Simulation summary

## amorphous In-Zn oxide (In:Zn = 1:1), O atom (bonded to 2 In and 3 Zn; to 2 In and 2 Zn without the defect; 3.10 Å from the defect) at interstitial H (charge +1; as a hydroxyl; nearest metals In at 2.6 Å, In at 2.7 Å, In at 2.8 Å, Zn at 3.0 Å and In at 3.1 Å)
r²SCAN results
remark: such values missed their lab check; a learned potential made the glass
oxygen-17 quadrupolar coupling C_Q: 0.86 MHz
asymmetry parameter η of the electric field gradient tensor: 0.51

## F on O's site in amorphous Ga-Zn oxide (Ga:Zn = 1:2), at an O site originally bonded to Ga at 1.77 Å, Zn at 1.90 Å, Zn at 1.96 Å, Fermi level at the conduction band minimum, against ½F2 and ½O2
HSE06 results
remark: a learned potential made the glass; not checked against measurements; one site in one model; the ion has left its site, so it's more like an interstitial near a neutral vacancy
E^f (q = -1): 0.34 eV

## Zn₂SiO₄ in the amorphous state, reaction Zn-O + HCl → Zn-Cl + H-O of one molecule with one Zn-O bond, at one 1.92 Å bond picked for a low transition state and for a low product, with the attacked Zn bonded to 4 O, and the leaving O to 1 Si and 2 Zn at angles of 94° and 153° to the bond, in the product
r2SCAN+rVV10 results
remark: a learned potential made the glass; other bonds change too; the molecule splits at another bond first; the attacked bond doesn't fully break
Zn–O distance (attacked atom to leaving atom): 2.03 angstrom
distance from the molecule-derived Cl to the attacked Zn site: 2.57 angstrom
d(Cl_molecule–H_transferred): 4.03 angstrom
O(leaving)–H(transferred) distance: 1.02 angstrom

## ZrSi₂ [Cmcm], migration of the Li interstitial, with b the longest axis and c the shortest
RPBE on r2SCAN geometries results
remark: not checked against measurements
activation energy for migration within the (010) plane: 1.91 eV
Em (3D), upper bound: 3.74 eV
formation energy of the highest transition state for Li migration, referenced to bulk Li: 2.82 eV

## bare monoclinic HfO₂ (-111) slab, band of the Hf-F stretch of F bonded to Hf and Mo (mixed with the Mo-F stretch of F bonded to Hf and Mo; the 2nd highest in wavenumber of 3 such; one mode per cell) at the reacting site after the step MoF6 → MoF5* + F*, 1.3 nm² surface cell
r2SCAN+rVV10 results
remark: other bonds also changed, which the equation doesn't show; the product may have lower forms
average bond length for the stretching mode: 2.105 angstrom
interatomic force constant along the bond axis, from the Cartesian Hessian: 6.2 eV/Å²
relative contribution of the named vibration to the band: 24 %

## ceria (CeO₂) [Fm-3m], Ag interstitial (Agᵢ)
G₀W₀@r2SCAN + r2SCAN relaxation energies results
remark: a lower state may be missing; less sure for a partly filled d or f shell; r2SCAN misplaces the host's 4f levels; the host's gap may be too narrow; not converged with the cell's size; not checked against measurements
(2+/1+) double donor level above the valence band: 0.65 eV

## zinc blende ZnO with Na on 16.7% of the cation sites and In on 16.7% of the cation sites, stress-free, one quasi-random Zn32Na8In8O48 cell
r2SCAN+rVV10 results
V/N_cation: 25.58 Å³

## wurtzite-structured Zn₀.₆₇Mg₀.₃₃O(0001) thin film with zirconium-terminated ZrB₂(0001) top and bottom electrodes shorted together, 8 cation planes thick, ordered alloy with zigzag chains of the rarer cation, AlB₂-type ZrB₂ strained to fit the film, single domain
PBEsol on r2SCAN+rVV10 geometries results
remark: the same calculation in HSE06 missed its lab check; an interface reacted; sensitive to the k-mesh; carriers spilled into the film in r2SCAN+rVV10, so barriers and fields reflect a pinned band edge, not the interface
n-type Schottky barrier with polarisation pointing away from the interface: -0.81 eV
n-type Schottky barrier with polarisation pointing towards the interface: -0.11 eV
hole barrier Φh at the interface with negative bound polarization charge: 2.41 eV
Φp (P pointing toward the interface): 1.71 eV